* ε-diiron nitride(11-21) surface, terminated by a half-occupied layer of N over 3 Fe: r2SCAN meta-GGA moment within spheres of topmost atoms (Fe) 2.58 μB
* LaBiOSe2(001) surface (P4/nmm, tetragonal), terminated by Se over Bi: r2SCAN+rVV10 filled surface states above valence top 0.26 eV, tensile surface stress averaged over directions 0.4 N/m
* RuHf0.267Al0.733 (Pm-3m, cubic), randomly substituted solid solution: r2SCAN meta-GGA energy of formation -0.8 eV per atom
* ZrP2S8 (P-4n2), (001) surface, ending in S over half a plane of S, P and S, from the bulk band edges: HSE06 hybrid DFT electron affinity 4.4 eV